r2SCAN+rVV10 with HSE06 band edges run on Ir (001)/HfO2 (001) (tetragonal zirconia structure) interface finished: electron barrier height = 2.55 eV
r2SCAN+rVV10 run on Nb3N2 (space group Immm) finished: total magnetic moment per atom = 0.00 μB/atom
r2SCAN+rVV10 with HSE06 band edges run on film of orthorhombic CaSO4 (001) on zircon-type ZrSiO4 (100) finished: valence band discontinuity ΔEv (positive if higher in the film) = 0.472 eV, conduction band discontinuity ΔEc (positive if higher in the film) = 2.20 eV
r2SCAN+rVV10 run on R-3c Cr2O3(01-12) on R-3c Ga2O3(01-12), fit 2 finished: separation work = 3.60 J/m^2, shortest interatomic distance across the interface = 1.93 angstrom, interface dipole potential = -0.472 eV
r2SCAN+rVV10 run on Im-3m K(100) on Cmc21 Bi2GeO5(100) finished: shortest interatomic distance across the interface = 2.49 angstrom, interface dipole potential = -2.99 eV
r2SCAN+rVV10 run on hexagonal Tm (10-10)/cubic ZnS (100) finished: shortest interatomic distance across the interface = 2.67 angstrom, interface dipole potential = -2.49 eV
r2SCAN+rVV10 run on fcc Cu (111)/hexagonal NdGa2 (0001) finished: separation work = 2.84 J/m^2, shortest interatomic distance across the interface = 2.58 angstrom, Φ(film) − Φ(substrate) = 0.726 eV
r2SCAN+rVV10 run on rock-salt MgO (100)/tetragonal CaO2 (001) finished: separation work = 0.467 J/m^2, shortest interatomic distance across the interface = 2.67 angstrom, interface dipole potential = -0.106 eV
r2SCAN+rVV10 with HSE06 band edges run on film of cubic BaF2 (110) on tetragonal CdZnTe2 (100) [zincblende (110)], coincidence cell 3 finished: valence band discontinuity ΔEv (positive if higher in the film) = -4.34 eV, conduction band discontinuity ΔEc (positive if higher in the film) = 2.97 eV
HSE06 + SOC run on junction between Si and Ge1−xSnx (x = 0.0625) (substrate: Si0.78125Ge0.21875(001)) finished: conduction band discontinuity ΔEc (positive if higher in the second layer) = 0.491 eV, valence band discontinuity ΔEv (positive if higher in the first layer) = -1.08 eV, theoretical band gap Eg of the first layer = 0.979 eV, theoretical band gap Eg of the second layer = 0.387 eV
DFT-r2SCAN run on PtGe/SiGe (110) stack finished: interface energy per unit area = 0.379 J/m^2
r2SCAN+rVV10 run on rhombohedral MgCN2 (01-12)/rhombohedral RbHoSe2 (10-11) finished: separation work = 0.301 J/m^2, shortest interatomic distance across the interface = 2.98 angstrom, interface dipole potential = 1.16 eV
r2SCAN+rVV10 with HSE06 band edges run on P42/mnm SnO2(101) on C2/c Nb2O5(100) finished: valence band discontinuity ΔEv (positive if higher in the film) = 0.00485 eV, conduction band discontinuity ΔEc (positive if higher in the film) = -1.25 eV
r2SCAN+rVV10 run on V (110)/LaAlO3 (11−20) (rhombohedral perovskite type) interface (remark: this method failed a lab check: a work of adhesion's change between two substrates) finished: ideal work of separation (W_sep) = 2.37 J/m^2, metal–substrate work of adhesion Wa (not exceeding 2σ_metal) = 2.37 J/m^2, contact angle = 101 °
r2SCAN+rVV10 run on P63/mmc Cr2AlC(0001) on P63/mmc GaS(0001) (remark: this method failed a lab check: work of separation) finished: separation work = 1.44 J/m^2
r2SCAN+rVV10 run on cubic Si (110)/palmierite-type Sr3V2O8 (01-12) finished: separation work = 1.40 J/m^2, shortest interatomic distance across the interface = 1.75 angstrom, interface dipole potential = 2.19 eV
r2SCAN+rVV10 with HSE06 band edges run on rhombohedral CuAlO2 (01-12) covered by orthorhombic Ni3B (010) (remark: this method failed a lab check: a barrier's change between two metals on one substrate) finished: electron barrier height = 1.67 eV, hole barrier height = 1.83 eV
DFT-r2SCAN run on Ni2CoThY3KC9 (space group Pmn21) finished: total magnetic moment per atom = 0.00 μB/atom
r2SCAN+rVV10 with HSE06 band edges run on single-layer PtS2/IrO2 (110) (remark: this method failed a lab check: a barrier's change between two contacts, against spectra) finished: electron barrier height = 1.43 eV, hole barrier height = 1.22 eV
r2SCAN+rVV10 run on hexagonal GaN (10-10)/tetragonal ZrO2 (101), coincidence cell 2 finished: separation work = 1.43 J/m^2, shortest interatomic distance across the interface = 1.86 angstrom, interface dipole potential = 0.359 eV
r2SCAN with HSE06 band edges run on Ni/CdSe (000-1) stack (remark: this method failed a lab check: a barrier's change between two contacts on one III–V crystal; this method failed a lab check: a barrier's change between two nitrides or other such compounds on Si or Ge) finished: electron barrier height = 0.338 eV, hole barrier height = 1.08 eV
r2SCAN+rVV10 run on tetragonal ZrS (001)/rock-salt MgO (100) (remark: this method failed a lab check: work of separation) finished: separation work = 0.451 J/m^2
r2SCAN+rVV10 run on orthorhombic NaAlF4 (010)/olivine-type Ca2GeO4 (010) finished: separation work = 0.739 J/m^2, shortest interatomic distance across the interface = 2.22 angstrom, interface dipole potential = 0.500 eV
r2SCAN+rVV10 run on Chevrel-phase Mo3Te4 (10-11)/tetragonal ZrO2 (001) finished: shortest interatomic distance across the interface = 2.25 angstrom, interface dipole potential = -0.233 eV